First-principles data

Formula; Case; Functional; Remark; Energy change on moving the solute from a substitutional site in bulk Ru to the segregation site [eV]
Si atom at the [1-100]-axis symmetric tilt grain boundary on the (11-24) plane of hcp Ru; substituting on the most compressed Ru site, one solute atom per 0.65 nm²; r²SCAN; this method missed its lab check; -0.21